Computed values

| Compound | Case | Method | Remark | Isotropic hyperfine interaction with the indium-115 nucleus [MHz] | Principal hyperfine parameter Aii of ¹¹⁵In (smallest in magnitude) [MHz] | Intermediate-magnitude principal value of the ¹¹⁵In hyperfine tensor [MHz] | ¹¹⁵In A-tensor principal value (largest by absolute value) [MHz] |
|---|---|---|---|---|---|---|---|
| amorphous InGaZnO4 of low density (5.24 g/cm³) | In atom (neighbours O at 2.09, 2.11, 2.16 and 2.34 Å; nearest metal Ga at 3.05 Å; 3.05 Å from the defect) with the most spin in its sphere at an O vacancy holding one H (charge 0; as H on metal; the missing O was bonded to 1 In, 1 Ga and 1 Zn; nearest metals Ga at 1.7 Å, Zn at 1.9 Å, Zn at 2.9 Å, In at 3.1 Å and In at 3.6 Å) | LAK on r2SCAN geometries | not checked against measurements; a learned potential made the glass; it may ionize in a larger cell; the isotropic part lacks core polarization | 4489 | 4420 | 4426 | 4623 |